MACE-MPA-0 (machine-learned potential) run on Ti2Ni3 [Cmcm] finished: bulk modulus = 128 GPa
r²SCAN run on LaAuO2 [Pnnm], +1% biaxial strain in the (010) plane (remark: doubtful) finished: hole mass (harmonic mean over directions) = 1.052 m_e
HSE06 run on CsCl-type CoGa, at a pressure of 20 GPa finished: computed band gap = 0.0 eV
PBEsol run on Np2S5 [P42/nmc] finished: density of states within about 0.4 eV of the Fermi level = 1.545 states/eV per atom, spin polarisation near the Fermi level = 91.77 %
MACE-MPA-0 (machine-learned potential) run on Mg2Zn3Se4Te [Imm2] (remark: without LO-TO splitting) finished: top optical phonon = 299 cm⁻¹
r²SCAN run on Ca4PSe2Cl [I4/mmm] finished: energy of formation = -2.1 eV per atom
PBEsol run on MnMoAs2 [Pmn21], 90° spiral magnetic order finished: mean distance to the nearest neighbour = 2.452 Å
PBEsol run on TaTi3P4 [C2], at a pressure of 16 GPa finished: density of states within about 0.2 eV of the Fermi level = 0.845 states/eV per atom